At the DD-r2SCAN level, a vacancy of Zr next to interstitial H in ZrSiO4 [I41/amd] (in its lowest form at each charge) (remark: not checked against measurements) shows a charge-state -3 relaxation volume, Fermi level pinned to the valence band edge of 8.7 Å^3, an Ω$_{rel}$ for q = -3 with E$_F$ at the conduction-band minimum of -4.2 Å^3, a rate of change of the formation energy with equibiaxial tensile strain in (001), charge -3, Fermi level at the top of the valence band of -77 meV/%, a strain derivative of the defect formation energy for uniaxial stress along [100] (tensile strain positive), charge state -3, E$_F$ at the VBM, minimum over defect orientations of -44 meV/% and a strain coefficient of the formation energy (tension positive) for uniaxial loading along [100] with free lateral relaxation, most positive over orientations, charge -3, Fermi level at E$_V$ of -29 meV/%.

At the r2SCAN level, a substitutional vanadium impurity at the Ni site in MnP-type NiSi (remark: not checked against measurements) shows an Ω$_{rel}$ of 6.1 Å^3, a local magnetic moment on the solute atom of 0.7 Bohr magnetons, a change in total magnetic moment due to the defect of 1.1 Bohr magnetons, a dE_f/dε for biaxial strain in the (001) plane, tension positive of -14 meV/% and a strain derivative of the defect formation energy under uniaxial tension along [100] of -43 meV/%.

At the r2SCAN level, interstitial F next to interstitial O in diamond-cubic Ge [Fd-3m] (in its lowest form at each charge) shows a charge-state -1 relaxation volume, Fermi level pinned to the valence band edge of 16.8 Å^3, an Ω$_{rel}$ for q = -1 with E$_F$ at the conduction-band minimum of 9.3 Å^3, a lower bound over defect orientations of the formation energy change per unit tensile biaxial strain in the (001) plane, charge -1, Fermi level at VBM of -105 meV/%, a maximum dE_f/dε over defect orientations for biaxial tensile strain in the (001) plane, q = -1, E$_F$ at the VBM of -94 meV/%, a strain derivative of the defect formation energy for uniaxial stress along [110] (tensile strain positive), charge state -1, E$_F$ at the VBM, minimum over defect orientations of -89 meV/% and a strain coefficient of the formation energy (tension positive) for uniaxial loading along [110] with free lateral relaxation, most positive over orientations, charge -1, Fermi level at E$_V$ of -4 meV/%.

At the HSE06 level, a substitutional N impurity at the O site (NO) in cubic Y$_2$O$_3$ [Ia$\bar{3}$, cubic] (lowest formation energy configuration for each q) (remark: not checked against measurements) shows a relaxation volume ΔV$_{rel}$ of the 0 charge state of 2.9 Å^3.

According to r2SCAN, off-center substitutional Ta at the Co site in CoSi$_2$ [Fm$\bar{3}$m, cubic] has an Ω$_{rel}$ (supercell size: 192 sites) of 12.8 Å^3, a nearest defect atom–Si distance of 2.43 angstrom, a distance of the Ta defect atom from the centre of its site of 0.84 angstrom and a net atomic charge of the Ta defect atom from Bader analysis of 0.71 e.

According to r2SCAN, a substitutional Ni dopant (NiC) in cubic diamond (C) (lowest formation energy configuration for each q) (remark: the spin is unsure) has a relaxation volume ΔV$_{rel}$ of the 0 charge state of 8.3 Å^3, a formation energy sensitivity to equibiaxial tensile strain in the (001) plane for the defect with charge 0, ∂E$_{form}$/∂ε of -416 meV/%, a dE_f/dε for uniaxial stress ∥ [110] (ε > 0 in tension, q = 0, min. over orientations) of -249 meV/% and a strain derivative of the defect formation energy for uniaxial stress along [110] (tensile strain positive), charge state 0, maximum over defect orientations of -161 meV/%.

At the PBEsol level, an interstitial Sn atom (Sn$_\text{i}$) in Cu$_2$O [Pn$\bar{3}$m, cubic] (in the energetically most favorable arrangement on its migration route) (remark: a rival form or path lies close; not checked against measurements) shows a charge-state +2 relaxation volume, Fermi level pinned to the valence band edge of 18.9 Å^3 and an Ω$_{rel}$ for q = +2 with E$_F$ at the conduction-band minimum of 24.7 Å^3.

At the HSE06 level, an O vacancy defect next to a substitutional P impurity at the Si site (VO–PSi) in hafnon (HfSiO$_4$) (lowest formation energy configuration for each q) (remark: not checked against measurements) shows a charge-state -3 relaxation volume, Fermi level pinned to the valence band edge of 9.4 Å^3, an Ω$_{rel}$ for q = -3 with E$_F$ at the conduction-band minimum of -2.4 Å^3, a rate of change of the formation energy with equibiaxial tensile strain in (001), charge -3, Fermi level at the top of the valence band of -202 meV/%, a strain derivative of the defect formation energy for uniaxial stress along [100] (tensile strain positive), charge state -3, E$_F$ at the VBM, minimum over defect orientations of -127 meV/% and a strain coefficient of the formation energy (tension positive) for uniaxial loading along [100] with free lateral relaxation, most positive over orientations, charge -3, Fermi level at E$_V$ of -65 meV/%.

According to DD-r2SCAN, a vacancy of Hf next to interstitial H in HfZrO4 [Pc] (an ordered alloy, in its lowest form at each charge) (remark: not checked against measurements) has a charge-state -3 relaxation volume, Fermi level pinned to the valence band edge of 7.0 Å^3, an Ω$_{rel}$ for q = -3 with E$_F$ at the conduction-band minimum of 0.5 Å^3, a rate of change of the formation energy with equibiaxial tensile strain in (001), charge -3, Fermi level at the top of the valence band of -71 meV/% and a formation energy change per unit tensile strain under [100] uniaxial stress, q = -3, E$_F$ at the valence band maximum of 26 meV/%.

According to HSE06, a Si vacancy defect next to O on the N site (VSi–ON) in sinoite (Si$_2$N$_2$O) (lowest formation energy configuration for each q) (remark: not checked against measurements) has a relaxation volume ΔV$_{rel}$ of the 0 charge state of -11.5 Å^3.

According to r2SCAN, a substitutional Cu impurity at the Mo site (CuMo) in α-MoSi$_2$ (remark: not checked against measurements) has an Ω$_{rel}$ of 0.3 Å^3, a dE_f/dε for biaxial strain in the (001) plane, tension positive of -45 meV/% and a strain derivative of the defect formation energy under uniaxial tension along [100] of -17 meV/%.

At the HSE06 level, a substitutional Cl impurity at the C site (ClC) in 3C-SiC (lowest formation energy configuration for each q) (remark: not checked against measurements) shows a charge-state +3 relaxation volume, Fermi level pinned to the valence band edge of 10.4 Å^3, an Ω$_{rel}$ for q = +3 with E$_F$ at the conduction-band minimum of 9.2 Å^3, a rate of change of the formation energy with equibiaxial tensile strain in (001), charge +3, Fermi level at the top of the valence band of -200 meV/% and a formation energy change per unit tensile strain under [110] uniaxial stress, q = +3, E$_F$ at the valence band maximum of -106 meV/%.